With DD-PBE0 on r2SCAN geometries, we obtain for an Mo atom dissolved interstitially in amorphous CaMgSi₂O₆ (total charge +2, E_F halfway between the band edges, sample mean over cells with the metal at each cell's lowest-energy site) (remark: not checked against measurements; a learned potential made the glass; this method may prefer other sites) a solution energy with a gas-phase Mo atom as reference of -4.19 eV.

Calculations on the reaction Ru(Me-amd)2(CO)2* → Ru(CH3NC(CH3)NCH2)(Me-amd)(CO)2* + H* on Al-terminated RuAl(100) precovered with 2.5 CH3 per nm² (1.61 nm² cell, Me-amd: N,N'-dimethylacetamidinate) with harmonic transition-state theory on r2SCAN+rVV10//rev-vdW-DF2 (remark: the same calculation in rev-vdW-DF2 missed its lab check on clean surfaces' barriers; the barrier may be far too high, as the path may not begin at the reactant's lowest pose; may be too fast, as any rise to the separated fragments isn't counted) yield a log10 k_fwd (s⁻¹) at 200 °C of -2.8, a log10 k_fwd (s⁻¹) at 300 °C of 0.1 and a log10 k_fwd (s⁻¹) at 400 °C of 2.1.

With PBE0-D3(BJ)//ωB97X-D3(BJ), we obtain for the gas-phase abstraction Rh(EtCp)(cod) + CH3 → Rh(cyclo[CH2CH2CHCHCH2CHCHCH])(EtCp) + CH4 (cod: 1,5-cyclooctadiene) (remark: the same calculation in ωB97M-V missed its lab check on transition metals' reaction enthalpies) a Δ_rH(298 K) of -69.8 kJ mol⁻¹.

Calculations on the reaction O-Sn(tBu)(NMe2)2* + H2O → O-Sn(tBu)(NMe2)(OH)* + HNMe2 (co-reactant's ligand exchange; following O-H* + Sn(tBu)(NMe2)3 → O-Sn(tBu)(NMe2)2* + HNMe2; the grafted Sn is bonded to one O of the surface) on hydroxylated α-cristobalite SiO₂(101) (single silanols, 4.9 OH/nm²) (in-plane supercell area of 1.63 nm²) with RPBE//r2SCAN+rVV10 (remark: r2SCAN+rVV10 missed its lab check on barriers) yield a barrier height ΔE‡ referenced to the adsorbed reactant state of 0.38 eV, a TS energy relative to isolated reactants of 0.10 eV, a reverse energy barrier from the product state before desorption of 0.31 eV and an overall barrier E_b (biggest climb from any state to a downstream state, up to and including desorption) of 0.38 eV.

With r2SCAN molecular dynamics, we obtain for the recoil ejection of RuCl from the surface of initially adsorbate-free Ru(0001) slab with Cl added at an areal density of 4.0 nm⁻² (kick along the outward normal to the group fragment of 1 Ru and 1 Cl as a whole with ligands that it shared with its neighbours, which has 9 Ru-Ru and 2 Cl-Ru bonds to the surface and whose Ru lies 1.95 Å below the highest atom, 0.76 nm² cell at 0 K, one trajectory after a recoil of 9.425 eV) a magnetic moment within the fragment of 1 Ru and 1 Cl's atomic spheres (at 15.32 fs) of 0.00 μB, a magnetic moment within the fragment of 1 Ru and 1 Cl's atomic spheres (at 31.47 fs) of 2.20 μB, a magnetic moment within the fragment of 1 Ru and 1 Cl's atomic spheres (at 48.91 fs) of 2.70 μB, a magnetic moment within the fragment of 1 Ru and 1 Cl's atomic spheres (at 69.03 fs) of 2.94 μB, a magnetic moment within the fragment of 1 Ru and 1 Cl's atomic spheres (at 88.5 fs) of 3.15 μB and a magnetic moment within the fragment of 1 Ru and 1 Cl's atomic spheres (at 119.14 fs) of 3.28 μB.

With DD-PBE0 on HSE06 geometries, we obtain for a vacancy–Ga defect pair (V_O–Ga_Al) in α-Al₂O₃ in No. 167 (q = +1, S = 1/2, approximately C1 symmetry) (remark: this charge is never the stable one) a spin population summed over all Al atoms of 0.31 electrons, a spin population summed over all Ga atoms of 0.33 electrons and a spin population summed over all O atoms of 0.36 electrons.

Calculations on the Ru-doped Σ5 (210)[001] symmetric tilt grain boundary in bcc W (substitutional solute on the W site, 1.11 atoms nm⁻²) with PBEsol + spin-orbit coupling + Landauer transport (remark: the same calculation in r2SCAN missed its lab check on pure metals' clean boundaries; may not be converged) yield an increase in resistance-area product over the clean boundary of -0.030 fΩ m², an AR of 1.56 fΩ m², a mean electron reflection probability of 55.2 % and a G/A (Landauer) of 0.3543 ×10¹⁵ S/m².

With binary-encounter-Bethe (BEB) theory on G0W0 levels//ωB97X-D3(BJ), we obtain for gaseous ZnEt(OMe) (name: ethyl(methoxo)zinc) (remark: this method missed its lab check) a total electron ionization (EI) cross-section maximum of 13.9 Å².

With DD-r2SCAN, we obtain for a Zn–Ta defect pair (Zn_Sn–Ta_Sn) in rutile SnO₂ in No. 136 (lowest formation energy configuration for each q) (remark: the supercell may bias an open shell's anisotropy; not checked against measurements) a minimum eigenvalue of the elastic dipole tensor P(q = +1), electron chemical potential at the VBM (positive for a defect that expands the host) of -0.1 eV, a median eigenvalue of P_ij for q = +1 and E_F = E_v (positive = lattice expansion) of 0.5 eV and a P_1 in the +1 charge state for E_F = E_v (elastic dipole principal values ordered P_1 ≥ P_2 ≥ P_3, positive for dilatation of the crystal) of 3.7 eV.

With ωB97M-V//r2SCAN+rVV10, we obtain for SiHMe3 adsorbed on hydroxylated bixbyite Y2O3(111), with 3.1 bridging OH per nm² (coverage 0.52 per nm², reacted: split into SiC3H9 (on O) and H (on Y), 1 Si-H bond opened) (remark: not checked against measurements; other products may be lower) a reactive adsorption energy E_ads vs. gas-phase adsorbate (more negative = stronger binding) of -1.40 eV.

With r2SCAN+rVV10, we obtain for La/Cl co-substituted tetragonal ZrO₂ of space group P42/nmc, with La on 6.25% of cation sites and Cl on 3.12% of anion sites (σ = 0, single SQS configuration, Zr₃₀La₂O₆₂Cl₂) (remark: not checked against measurements; the tetragonal cell is distorted, and is tetragonal only on average) a direction-averaged optical permittivity of 5.04.

Calculations on the reaction Si-O + NH3 → Si-NH2 + H-O of one molecule with one Si-O bond in amorphous phase of TiSi₂O₆ (one site selected for a low-lying product, d(Si–O) = 1.61 Å, ∠Si–O–Ti = 159°, attacked Si with 4 O neighbors, leaving O with 1 Si and 1 Ti) with r2SCAN+rVV10 (remark: a learned potential made the glass; other bonds change too; includes a lasting rearrangement of the glass) yield a ΔE_ZPE (free gas + empty glass → pre-reactive complex) of 0.15 eV and a ZPE correction to ΔE_rxn (relative to the separated gas molecule and glass) of 0.12 eV.

Calculations on the etch step (*Ge)(*GeH)2GeBr + Br2(g) → (*GeH)2GeBr2 + *GeBr (Br2 breaking the Ge-Ge back bond) on Ge(110) with a full layer of H, one on each top Ge atom (surface area of 1.36 nm² per cell) with r2SCAN+rVV10 yield a ZPE correction to E_ads before reaction of 0.01 eV and a ZPE correction to the reaction energy (separated reactants → product) of 0.02 eV.

Calculations on CF₄ adsorbed on the Rh (100) facet with rev-vdW-DF2 (remark: this method missed its lab check on binding energies) yield a Gibbs free energy change on adsorption (harmonic) at 200 °C and 10 Pa of 0.89 eV, a Gibbs free energy change on adsorption (harmonic) at 300 °C and 10 Pa of 1.09 eV and a Gibbs free energy change on adsorption (harmonic) at 400 °C and 10 Pa of 1.29 eV.

Calculations on the band of the O-H stretch of OH bonded to Si (one mode per cell) on amorphous Si2N2O with 1.7 NH2, 3.4 OH and 3.4 NH per nm² (1.2 nm² cell) with rev-vdW-DF2 (remark: not checked against measurements; one small patch, and a learned potential made the glass) yield an IR intensity per cell with the field normal to the surface of 3.1 km/mol.

With G0W0@ωB97X-D3(BJ)//ωB97X-D3(BJ), we obtain for gaseous Ge(NH2)(dmamp) (name: amido(1-dimethylamino-2-methyl-2-propoxo)germanium) an ionisation energy of occupied level 13, counted from the highest, degenerate levels grouped of 15.1 eV, an ionisation energy of occupied level 14, counted from the highest, degenerate levels grouped of 15.6 eV, an ionisation energy of occupied level 15, counted from the highest, degenerate levels grouped of 15.6 eV, an ionisation energy of occupied level 16, counted from the highest, degenerate levels grouped of 16.6 eV, an ionisation energy of occupied level 17, counted from the highest, degenerate levels grouped of 17.3 eV and an ionisation energy of occupied level 18, counted from the highest, degenerate levels grouped of 18.3 eV.

Calculations on an R-type MoSi₂N₄ bilayer with AbBcBbA BcCaCcB stacking (out-of-plane pressure of 2 GPa, stacking labeled bottom to top, anions in uppercase) with r2SCAN+rVV10 (remark: not checked against measurements) yield a VBM at Γ relative to the vacuum level above of -5.222 eV, a projected weight of the highest-energy valence band state on layer 1 from the bottom of 94 %, a projected weight of the highest-energy valence band state on layer 2 from the bottom of 6 %, a conduction band minimum at K relative to the top vacuum level of -3.542 eV, a layer 1 contribution to the CBM (layers counted from the bottom) of 0.00 % and a layer 2 contribution to the CBM (layers counted from the bottom) of 100 %.

Calculations on vacancy-mediated migration of Li in Ru₂Al₃ in No. 139 (substitutional on the Ru site, paired with V_Ru) with RPBE on r2SCAN geometries (remark: not checked against measurements) yield a solute–vacancy binding energy (positive = attractive) of 0.38 eV.

With RPBE//rev-vdW-DF2, we obtain for the dissociation of adsorbed PCH₃ into adsorbed CH₃ and P on Cu(111) a barrier height from the adsorbed reactant to the transition state of 1.42 eV.

Calculations on a surface Ga atom (bonded to 3 O, and to N of the adsorbate; 0.1 Å below the adsorbate-free surface's top heavy atom) beside intact adsorbed aniline on bare β-Ga2O3(010) (coverage 0.73 per nm²) with HSE06 ΔSCF on r2SCAN+rVV10 geometries (remark: its lab check passed, but had no case like this; the surface is metastable, as it has a lower form; its calibration, in a metal, may not carry over) yield a Ga 2p3/2 core-level binding energy (CLBE, from the surface's pre-adsorption vacuum level, aligned to one measured peak) of 1123.06 eV.

With PBEsol on HSE06 geometries, we obtain for an O vacancy (charge 0; 2.2 Å into the amorphous InGaZn4O7 from the interface; nearest its centre are Zn at 1.7 Å, Zn at 1.8 Å and Zn at 1.8 Å) in a stack of amorphous Al₂O₃ on an amorphous InGaZn₄O₇ substrate (remark: atoms' shifts narrowly missed their lab check; one small model of the interface) a defect-induced initial-state Zn 2p core-level shift for one atom 1.7 Å from the defect center of 0.76 eV, a defect-induced Zn 2p XPS binding energy shift in the initial-state approximation for the one atom of the lower-valued of 2 types located 1.8 Å from the center of the defect of 0.68 eV, an initial-state ΔBE(Zn 2p) due to the defect (single atom, higher ΔBE of 2 site types 1.8 Å from defect center) of 0.83 eV, a defect-induced initial-state Zn 2p core-level shift for one atom 1.9 Å from the defect center of 0.84 eV, a defect-induced initial-state O 1s core-level shift for one atom 2.7 Å from the defect center of 0.15 eV and a defect-induced initial-state O 1s core-level shift for one atom 2.8 Å from the defect center of 0.13 eV.

With HSE06-D3(BJ)//r2SCAN+rVV10, we obtain for the etch step *In + *OH + HF(g) + NH3(g) → *In-F + H2O(g) + NH3(g) (HF turning OH into H2O, with NH3 as the proton's relay) on hydroxylated bixbyite-type In₂O₃(111), 3.4 bridging OH/nm² (simulation cell of 1.78 nm²) (remark: not checked against measurements) an E_coads (both molecules before reaction, negative when bound) of -2.01 eV, a reaction energy from separated reactants to separated products of 0.10 eV, an energy of the separated products relative to the separated reactants for the best site found of -0.38 eV and a relative energy of the adsorbed product state (separated reactants = 0) of -1.70 eV.

Calculations on single S atom on free-standing 1L h-BN with a 21.8° 5–7 tilt grain boundary and B–B bonds (relaxed defect not equivalent on both faces, the upper face chosen by convention) with HSE06-D3(BJ) on r2SCAN+rVV10 geometries (remark: r2SCAN+rVV10 missed the one such barrier measured; bonds of the sheet break open; a lower site may be missing; the atom probably desorbs more easily than it passes; partly strain, at r2SCAN+rVV10's lattice constant) yield an E_b (from above, from the landing site) of 4.87 eV and a ΔE‡ for passage from below, landing-site reference of 4.05 eV.

Calculations on a Ru atom (bonded to 4 O) of intact adsorbed RuO4 on chlorinated rutile TiO2(110), with 2.6 terminal Cl and 2.6 bridging Cl per nm² (coverage 0.87 × 10¹⁴ cm⁻²) with r2SCAN on r2SCAN+rVV10 geometries (remark: less sure, as electrons probably drifted into a level that the hole pulls down) yield a QTAIM charge of Ru in the presence of the core hole, including the hole's charge of 1.68 e and an increase in the adsorbate's Bader electron population with the core hole (an overestimate of the charge transfer) of 0.82.

With r2SCAN, we obtain for Pt on Si's site in Pd2Si in P-62m (the lowest of the inequivalent sites) a Pt Bader charge of -0.65 e, a Pt magnetic moment of 0 μ_B, a relaxation volume of 12.2 Å^3, a d_min(Pt-Si) of 2.50 angstrom and a d_min(Pt-Pd) of 2.60 angstrom.

With LAK on r2SCAN geometries, we obtain for an In atom (bonded to 5 O; 3.91 Å from the defect) at interstitial H (charge -1; as H on metal; nearest metals Zn at 1.8 Å, Zn at 1.8 Å, Zn at 2.5 Å, Zn at 2.7 Å and In at 3.0 Å) in a-InGaZnO (In:Ga:Zn = 1:1:2) (remark: such values missed their lab check, which had only other elements; a learned potential made the glass; usually not the lowest form at this charge) a ¹¹⁵In C_Q of 252 MHz.

Calculations on the reaction TiCpCl3* + Si* → TiCpCl2* + SiCl* on Si-terminated TiSi(210) (axes b < c < a) with rev-vdW-DF2 (remark: the saddle is only one stage's, and another may be higher; DFT didn't follow the whole path) yield a titanium-chlorine distance in the activated complex (bond being broken) of 2.98 angstrom, a length of the forming Cl-Si bond in the transition state of 2.25 angstrom, a ν_imag of the transition state (magnitude, slab frozen) of 46 1/cm, a net charge on the adsorbate at the saddle point (Bader partitioning) of -0.60 e and a change in forward activation energy on including zero-point energy of 0.00 eV.

Calculations on AlN in the NaCl (B1) structure containing 6.25% magnesium and 2.08% molybdenum on the metal sites (σ = 0, single SQS configuration, Al₄₄Mg₃MoN₄₈) with HSE06 on r2SCAN+rVV10 geometries (remark: the same calculation in r2SCAN+rVV10 missed its lab check) yield a total energy difference with respect to the wurtzite phase of 243.4 meV per formula unit.

With HSE06 ΔSCF on r2SCAN geometries, we obtain for an O atom (neighbours Ga at 1.78 Å (which has 4 O), In at 2.14 Å (4 O), In at 2.16 Å (6 O); 2.72 Å from the defect) at an O vacancy holding one H (charge -1; as H on metal; the missing O was bonded to 3 Ga; nearest metals Ga at 1.6 Å, In at 2.2 Å, Ga at 2.3 Å, Ga at 2.9 Å and Ga at 3.4 Å) in amorphous In-Ga oxide (In:Ga = 1:2) (remark: not checked against measurements; a learned potential made the glass; metals trap two of the electrons, and in HSE06 such forms are almost never as stable as charge +1; without the cell's charged background, about 0.2 eV higher per unit of positive charge) an O 1s core-level shift (CLS) from the mean O binding energy in the pristine film of -0.97 eV.

With r2SCAN, we obtain for a Ge vacancy near the interface of HfO2 on Ge(001) (7.5 Å into the Ge from interface 1, the upper (001) face of Ge against HfO2, at a site bonded to 4 Ge, Fermi level at the VBM of Ge, against Ge) (remark: one site in one model; not checked against measurements) a formation energy for a defect charge of -3 of 3.39 eV.

With r2SCAN+rVV10 on rev-vdW-DF2 geometries, we obtain for an ordered monolayer of the alcohol C4H10O (R-OH → RO* + ½ H2, R = butyl) on unmodified gold (111) (4.58 molecules per square nanometre, with 1 in the computational cell) (remark: this kind of calculation missed its lab check; such changes were mostly too negative; without the herringbone reconstruction) a work function difference (coated minus uncoated) of -0.78 eV.

Calculations on ZrO₂:Ti (Pca2₁, Ti on 12.5% of cation sites) (Zr₂₈Ti₄O₆₄ SQS supercell, one configuration, matched to the polar phase's (111) plane at -2% biaxial strain, own lowest-energy orientation) with LDA (remark: not checked against measurements) yield a shortest lattice parameter of the pseudocubic cell of 4.943 angstrom, a second-longest pseudocubic lattice parameter of 4.955 angstrom and a longest pseudocubic lattice parameter of 5.140 angstrom.